crystal	case	theory	remark	isotropic ²⁷Al hyperfine coupling a [MHz]	axial ²⁷Al hyperfine coupling b (A∥ = a + 2b) [MHz]
corundum (Al2O3)	Mg-H pair (Mg(Al)–H(i)), charge -1, spin 1/2, about C3 symmetry, nucleus: Al with 6 O at 1.83 to 2.02 Å, 3.65 Å from the atom with the most spin, mean of 3 alike	r2SCAN on HSE06 geometries	this charge is never the stable one; the isotropic part lacks core polarization	3.12	0.53
AlN	substitutional C impurity at the N site (C(N)), charge +2, spin 1/2, about Cs symmetry, nucleus: Al with 3 N at 1.85 to 1.88 Å and 1 C at 1.95 Å, 1.95 Å from the atom with the most spin	PBEsol on HSE06 geometries	this charge is never the stable one; the ground state is unsure; the isotropic part lacks core polarization	-17.2	-0.38